{"formula": "Ba6Mn2N6O", "sg": "R-3", "xc": "PBEsol+SOC", "magnetic moment [μB per atom]": 0.13}